Calculated properties

compound & symmetry & case & method & remark & result \\
\hline
NpAl₃ & Pm-3m, no. 221 & Zr substitutional on Np, 1 in 8 & PBEsol+SOC & not the ground state & DOS within ~0.4 eV of EF 1.266 states/eV per atom; total spin moment ms of the cell 23.42 μ_B; largest single-site spin moment (m_max) 3.127 μ_B; maximum absolute local orbital moment 3.100 μ_B \\
spinel CdAl2O4 & Fd-3m & - & HSE & - & bulk elastic modulus 196 GPa \\
Sr₆ZnBi₂ & P-62m, no. 189 & - & r²SCAN & - & minimum optical phonon frequency ω_min at the Γ point (imaginary modes negative) 44.27 cm-1 \\
SrAuAs & I41md & (110) surface, 6.2 Å film & HSE03 & - & electron affinity 3.05 eV \\